Simulation summary

According to optPBE-vdW, Pd3Ni2AgIn2 (space group R3m) (remark: doubtful: it includes the strain energy of another functional's geometry) has a formation energy of -0.16 eV per atom.
At the r2SCAN+SOC level, orthorhombic Ag-Zn-Ga compound AgZnGa2 (space group Cmcm) shows a formation energy of 0.11 eV per atom.
At the r2SCAN level, Pb2CdSnTe4 (space group Cmme) shows a formation energy of -0.41 eV per atom.
According to r2SCAN, trigonal Ni5Cu4Ge2Sb (space group P3m1) (remark: doubtful: it includes the strain energy of another functional's geometry) has a formation energy of -0.04 eV per atom.
According to MACE-MPA-0 (machine-learned potential), tetragonal HgCoC4N4Se4 (space group I-4) has a formation energy of 0.24 eV per atom.
According to r2SCAN, tetragonal Ir-Rh-Co-Ni compound Ir2RhCo4Ni (space group P4/mmm) (remark: doubtful) has a formation energy of 0.03 eV per atom.
At the rVV10 level, triclinic C4F4S3 (space group P-1) shows a formation energy of -0.53 eV per atom.
At the PBEsol level, tetragonal V-W-Al compound V2WAl (space group P42/mmc) shows a formation energy of -0.12 eV per atom.
According to GAM, rhombohedral Hf-Mn-Co compound Hf2Mn3Co (space group R-3m) (remark: doubtful: it includes the strain energy of another functional's geometry) has a formation energy of 0.02 eV per atom.
According to PBEsol, monoclinic CdSbSe2Cl (space group C2/m) has a formation energy of -0.56 eV per atom.
According to r2SCAN, tetragonal titanium tantalum silicide (TiTa2Si2) (space group P4/mbm) has a formation energy of -0.72 eV per atom.
According to PBEsol, RuGe2 (space group I4/mcm) has a formation energy of -0.20 eV per atom.
According to LDA, MoIrSi (space group Pnma) (remark: doubtful: it includes the strain energy of another functional's geometry) has a formation energy of -0.53 eV per atom.
At the PET-MAD-S 1.6 (machine-learned potential) level, tetragonal SnGe4SeTe4 (space group I4/mmm) shows a formation energy of -0.08 eV per atom.
According to HSE06, trigonal Ni-Rh-Al compound Ni2RhAl3 (space group P3m1) has a formation energy of -0.37 eV per atom.
According to PBEsol, trigonal ordered ZnSe0.8Te0.2 (space group P3m1) has a formation energy of -0.59 eV per atom.